1. CH₃CH₂OH* → CH₂CH₂OH* + H* on Rh(111) already carrying 3.0 × 10¹⁴ PF₃/cm², periodic surface cell of 1.01 square nanometres: harmonic transition-state theory on r2SCAN+rVV10//rev-vdW-DF2 (remark: the same calculation in rev-vdW-DF2 missed its lab check on clean surfaces' barriers; the slab's lower magnetic state isn't used) log10 k_fwd (s⁻¹) at 200 °C 7.4, log10 k_fwd (s⁻¹) at 300 °C 8.2, log10 k_fwd (s⁻¹) at 400 °C 8.8, lg(k_rev/s⁻¹) at 300 °C, site-normalised, unit coverages 7.1
2. step N₂O* → N₂* + O* on hfac-precovered Ir(111) (1.9 hfac/nm²), 1.61 nm² cell, hfac: hexafluoroacetylacetonate: harmonic transition-state theory on optB88-vdW//rev-vdW-DF2 (remark: the same calculation in rev-vdW-DF2 missed its lab check on clean surfaces' barriers) log10 k_fwd (s⁻¹) at 200 °C 13.0, log10 k_fwd (s⁻¹) at 300 °C 13.1, log10 k_fwd (s⁻¹) at 400 °C 13.1, lg(k_rev/s⁻¹) at 300 °C, site-normalised, unit coverages -6.6, log₁₀ of the reaction probability per gas-surface collision at 300 °C, without blocking by the layer -0.1
3. reaction Ru(Me-amd)2(CO)2* → Ru(Me-amd)2(CO)* + CO* on Ru(0001) precovered with 1.3 Me-amd per nm², 1.59 nm² cell, Me-amd: N,N'-dimethylacetamidinate: harmonic transition-state theory on RPBE//rev-vdW-DF2 (remark: the search may have missed a lower arrangement of the layer; may be too fast, as any rise to the separated fragments isn't counted) log10 k_fwd (s⁻¹) at 200 °C 11.3, log10 k_fwd (s⁻¹) at 300 °C 11.7, log10 k_fwd (s⁻¹) at 400 °C 12.0, log₁₀ of the reaction probability per gas-surface collision at 300 °C, without blocking by the layer -13.1